{"formula": "orthorhombic YMg6Hf", "sg": "Cmmm, No. 65", "xc": "r2SCAN", "D(EF) [per eV per atom]": 0.43}